Q: What does r2SCAN on HSE06 geometries give for a defect pair of a N self-interstitial and Al-site Y in w-aluminum nitride (charge +1, spin 1, about C1 symmetry, nucleus: Al with 4 N at 1.81 to 1.86 Å, 1.81 Å from the atom with the most spin)?
A: The ²⁷Al CQ is 11.4 MHz and the integrated spin magnetization in the atom's Voronoi volume is 0.028 electrons.

Q: What does PBEsol on HSE06 geometries give for a defect pair of Al-site Zr and O-site Cl in α-alumina (charge 0, spin 1, about C1 symmetry, nucleus: Al with 6 O at 1.85 to 2.01 Å, 3.47 Å from the atom with the most spin) (remark: the ground state is unsure)?
A: The ²⁷Al CQ is -5.96 MHz and the integrated spin magnetization in the atom's Voronoi volume is 0.006 electrons.